DFT results

An F atom (bonded to Xe) of intact adsorbed XeF2 on bare monoclinic ZrO2(-111) (coverage 0.75 per nm²) was studied in r2SCAN ΔSCF on r2SCAN+rVV10 geometries (remark: not checked against measurements; at best metastable, as a reacted form is lower), where its initial-state contribution to the F 1s core-level shift relative to F bonded to Xe in gas-phase XeF2 equals 1.00 eV.
An F atom (in ClF, which has no bond to the surface; bonded to Cl; accepting an H bond from O) of reacted ClF3 (split into ClF (with no bond to the surface) and 2 × F (on Hf)) on amorphous HfO2 bearing 6.7 OH groups per square nanometer (coverage 0.84 per nm²) was studied in r2SCAN ΔSCF on r2SCAN+rVV10 geometries (remark: not checked against measurements; one small patch, and a learned potential made the glass; other products may be lower), where its initial-state term of the F 1s core-level binding-energy shift relative to F with an Cl neighbour in gaseous ClF3, averaged over 3 such atoms equals -1.82 eV.